DFT results

According to GGA-PBE, ideal β-cristobalite GeO2 (Fd-3m) (at 1.5 GPa) has a mean electron mass of 0.32 electron masses.
At the GGA-PBE level, HfZrGeSiO8 (I-4) shows a mean electron mass of 1.59 electron masses.
At the GGA-PBE level, Li2BiNbO6 (R-3) ((0001) in-plane biaxial strain of +0.5%) shows a mean electron mass of 0.73 electron masses.
At the AM05 level, wurtzite GaP (P63mc) shows a mean electron mass of 0.17 electron masses. In the lab, GaP (F-43m) shows an electron mass of 0.254 m_e.
At the GGA-PBEsol level, AlNbO4 (Pmn21) shows a mean electron mass of 1.27 electron masses.
According to GGA-PBEsol, SnPI (Cm) has a mean electron mass of 0.23 electron masses.
At the AM05 level, HfGeO4 (P-421m) shows a mean electron mass of 0.41 electron masses.
At the GGA-PBE level, ordered Mg0.2Cd0.8Te (I-4m2) shows a mean electron mass of 0.09 electron masses.